Computed values

compound & space group & case & method & remark & result \\
\hline
PtHfSi & F-43m, No. 216 & - & GGA-PBEsol & - & lowest optical-branch frequency at the BZ center (negative for an imaginary mode) 183.9 cm-1 \\
HfZrPbCaO$_6$ & I-4, No. 82 & lattice parameters set to SrPbZrHfO$_6$ values & GGA-PBEsol & doubtful & electron effective mass m* 0.45 m0 \\
Sb$_2$Se$_3$ & - & sheet & GGA-PBE & - & a 4.036 Å; b lattice parameter 10.47 Å; average nearest-neighbor distance 2.699 Å; thickness t measured between outermost atomic centres 5.887 Å; shortest Sb–neighbor distance in the first coordination shell 2.611 Å; d$_{max}$ from Sb to its first coordination shell 3.095 Å \\
Ti$_2$SnPb$_3$O$_9$ & Cm, No. 8 & under uniaxial strain of -1% in the [010] direction & LDA+U & doubtful: the cell may not be fully relaxed & directional harmonic mean hole mass ⟨1/m$_h$*⟩⁻¹ 0.565 m0 \\